Simulation summary

| Formula | Space group | System | Theory | Result |
|---|---|---|---|---|
| monoclinic B2NP | Cm | Si replacing N (SiN) (site 1 of 3), 1/8 substitution | PBE | lattice constant a 10.32 Å; lattice constant b 5.825 Å; lattice constant c 6.053 Å; mean distance from the doped site to its 4 nearest neighbours 1.981 Å; change in volume per atom 4.618 % |
| tetragonal CaZnBiF | P4/nmm | - | r2SCAN | lattice constant a 4.225 Å; lattice constant c 9.331 Å |
| orthorhombic TiMo2ReS8 | Pmm2 | - | PBE+D3(BJ) | lattice constant a 3.183 Å; lattice constant b 11.66 Å; lattice constant c 5.529 Å |
| monoclinic Na6Sn2S7 | C2/c | In replacing Sn (InSn), 1/4 substitution | PBE | lattice constant a 9.412 Å; lattice constant b 10.84 Å; lattice constant c 15.36 Å; mean distance from the doped site to its 4 nearest neighbours 2.479 Å; change in volume per atom -0.658 % |